Simulation summary

Compound, Case, Theory, Result
transition state of the gas-phase protolysis TaCp(CO)4 + PH3 → Ta(PH2)(CO)4 + CpH, singlet path, ωB97X-D3(BJ), bond-breaking Ta···C distance 2.57 Å; order of the breaking tantalum-carbon bond from Mayer analysis 0.89; bond-breaking H···P distance 1.74 Å; order of the breaking hydrogen-phosphorus bond from Mayer analysis 0.43; forming Ta–P bond length 2.60 Å; Mayer bond order (MBO) of the Ta–P bond being formed 0.74
the reactant complex of the gas-phase insertion Ta(CH3)3Cl2 + SiHCl → Ta(SiHClCH3)(CH3)2Cl2, singlet, ωB97X-D3(BJ), Ta–C distance (bond broken in the reaction) 2.17 Å; Mayer bond order of the Ta–C bond broken in the reaction 1.12; Ta-Si bond distance (bond that forms during the reaction) 3.20 Å; Mayer bond order of the Ta–Si bond formed in the reaction 0.21; Si-C bond distance (bond that forms during the reaction) 3.24 Å; Mayer bond order of the Si–C bond formed in the reaction 0.02